First-principles data

Within r2SCAN+U, gamma-cupric molybdate (remark: the magnetic order is undecided) is found to have a largest atomic moment of 0.73 μB, a magnetisation of 0.00 T and a lead of parallel spins over the best other order of -18 meV per magnetic atom.

orthorhombic Hf$_{2}$TiTa$_{2}$OsAu$_{2}$ in Pmma was studied in DFT (PBEsol), where its formation energy equals -0.35 eV/atom.

Within r2SCAN+rVV10, Ca3MgSnTe5 in Imm2 is found to have a density of 4.84 g/cm³ and a cohesive energy of 3.83 eV/atom.

Within DFT (r2SCAN), Mn2FeGaAl2 in Amm2 is found to have a density of 5.90 g/cm³, an energy above competing phases of -2 meV/atom, a cohesive energy of 3.80 eV/atom and a states at Fermi level of 0.52 per eV per atom.